r2SCAN meta-GGA gives Hf hopping along the coincidence-site interface of Cu(111) with Si-terminated cubic 3C-SiC(111) (13:9 supercell match, relative rotation 13.9°, with the strain (-1.4% and -1.4%) applied to SiC) (remark: this method missed its lab check; an idealized interface) an E_m(Hf_Cu–V_Cu) along [-101] of 1.32 eV and an E_m(Hf_Cu–V_Cu) along [1-21] of 1.32 eV. r2SCAN meta-GGA predicts that MgZnO2 (Pmc21) with Sb on 3.12% of the Zn sites (6.6×10²⁰ cm⁻³) (ordered alloy, periodic array of neutral dopants, at the undoped r2SCAN lattice, site symmetry m, no spin-orbit coupling) (remark: not checked against measurements; another form is close in energy, and other methods may prefer it) has a change in energy on doping of the lowest level arising from the conduction band edge splitting of -1.565 eV, a lowest-sublevel spectral weight of the split conduction band minimum (CBM) of 19 %, a ΔE_C on doping, 2nd-lowest sublevel of the split edge of 0.225 eV and a spectral weight of the second-lowest CBM-derived level of 80 %. r2SCAN meta-GGA predicts that a C antisite on the Si site adjacent to an interstitial F atom in 4H-SiC (Si(h) site, total magnetization 1 μ_B (q = 0) and 0 μ_B (q = -1), metastable structure at q = -1) (remark: one charge is never the lowest (negative U); the pair isn't bound at some charges; such values missed their lab check) has a 0 K emission peak width (FWHM) for capture of a VBM hole by the -1 charge state of 0.54 eV. binary-encounter-Bethe (BEB) theory on G0W0 levels//ωB97X-D3(BJ) predicts that gaseous InH2(NMe3) (name: dihydrido(trimethylamine)indium) (remark: not checked against measurements) has a total electron-impact ionization cross section at 50 eV of 16.4 Å², a total electron-impact ionization cross section at 70 eV of 17.1 Å², a total electron-impact ionization cross section at 100 eV of 16.6 Å², a total electron-impact ionization cross section at 200 eV of 13.2 Å², a total electron-impact ionization cross section at 500 eV of 7.86 Å² and a total electron-impact ionization cross section at 1000 eV of 4.81 Å².